Computed values

We ran r²SCAN on an In atom (bonded to 5 O at 2.10 to 2.25 Å) in a-InGaZnO4 at a low density of 5.24 g/cm³ (sample 1, generated by quenching, no defect introduced) (remark: such values missed their lab check, which had only other elements; a learned potential made the glass) and found that its quadrupole coupling C_Q of ¹¹⁵In is 227 MHz and its field-gradient asymmetry η is 0.51.